1. Mo (No. 229), Hf substituting for Mo at the unstable stacking fault for 1/2[11-1] slip on (112): r2SCAN Bader charge of Hf (on the site nearest the fault plane) 1.17 e, distance from Hf to its nearest atom (on the site nearest the fault plane) 2.782 Å, Bader charge of Hf (far from the fault) 1.18 e, distance from Hf to its nearest atom (far from the fault) 2.777 Å, relaxation volume (far from the fault) 4.1 Å³
2. hafnium zirconium oxide (HfZrO4) (No. 7), Ta atom occupying a Hf lattice site (Ta_Hf), polar orthorhombic phase, Hf and Zr in alternate (001) planes, charge +1, atom: Hf with 7 O at 2.03 to 2.24 Å, 3.8 Å from the defect: r2SCAN Bader charge of Hf (ground state) 2.66 e, change in the Bader charge of Hf (from the perfect crystal) 0.00 e
3. baddeleyite-type HfO2, W atom occupying a Hf lattice site (W_Hf), charge +2, atom: Hf with 7 O at 2.03 to 2.21 Å, 3.9 Å from the defect: r2SCAN Bader charge of Hf (ground state) 2.67 e, change in the Bader charge of Hf (from the perfect crystal) 0.02 e
4. Si(100)-(2×1), with one F on each dimer atom, Hf atom (bonded to 4 Cl, and to F of the surface) of intact adsorbed HfCl4, coverage 0.85 per nm²: r²SCAN on r²SCAN+rVV10 geometries (remark: at best metastable, as a reacted form is lower; less sure, as electrons probably drifted into a level that the hole pulls down) Bader charge of Hf (with the core hole, counting its charge) 2.35 e, adsorbate's gain of Bader electrons with the core hole (which overstates the charge transfer) 0.14
5. dried amorphous SiO2, with strained, exposed Si and 1.4 free OH per nm², Hf atom (bonded to 4 I, and to O of the surface) of intact adsorbed HfI4, coverage 0.69 per nm²: r²SCAN on r²SCAN+rVV10 geometries (remark: one small patch, and a learned potential made the glass; the surface is metastable, as it has a lower form; at best metastable, as a reacted form is lower) Bader charge of Hf (ground state) 2.06 e, Bader charge of Hf (with the core hole, counting its charge) 1.82 e, adsorbate's gain of Bader electrons with the core hole (which overstates the charge transfer) 0.11
6. clean Si-Co-Si trilayer-terminated CoSi2(111), Hf atom (bonded to 4 Cl, and to Co and 2 Si of the surface) of intact adsorbed HfCl4, surface concentration Γ = 0.91 nm⁻²: r²SCAN on r²SCAN+rVV10 geometries (remark: at best metastable, as a reacted form is lower) Bader charge of Hf (ground state) 2.15 e, Bader charge of Hf (with the core hole, counting its charge) 1.86 e, adsorbate's gain of Bader electrons with the core hole (which overstates the charge transfer) 1.05
7. Ir (Fm-3m), Hf on Ir's site at the top of the slip by 1/6[11-2] on (111): r2SCAN Bader charge of Hf (on the site nearest the fault plane) 1.86 e, distance from Hf to its nearest atom (on the site nearest the fault plane) 2.697 Å, Bader charge of Hf (far from the fault) 1.84 e, distance from Hf to its nearest atom (far from the fault) 2.733 Å, relaxation volume (far from the fault) 4.6 Å³
8. amorphous HfO2 sandwiched between TiN(001) electrodes with 5.2 additional O atoms/nm², Hf atom (bonded to 7 O at 2.07 to 2.24 Å and 1 N at 2.73 Å; bonded to the added O; 2.6 Å into the amorphous HfO2 from the electrode's outer plane) at interstitial O (1.8 Å into the amorphous HfO2 from the electrode's outer plane) in a stack: r2SCAN (remark: one small model of the interface; the stack has a lower, rebuilt form; includes a wider rearrangement of the stack; atoms move off their sites) Bader charge of Hf (ground state) 2.70 e, gain of electrons on the atom with a core hole (in the bands within about 1 eV of the Fermi level) 0.06
9. bare Ru(0001), Hf atom (bonded to 10 C and 2 Cl, and to Ru of the surface) of intact adsorbed HfCp2Cl2, coverage 0.99 per nm²: r²SCAN on r²SCAN+rVV10 geometries (remark: at best metastable, as a reacted form is lower) Bader charge of Hf (ground state) 2.00 e, Bader charge of Hf (with the core hole, counting its charge) 1.71 e, adsorbate's gain of Bader electrons with the core hole (which overstates the charge transfer) 0.98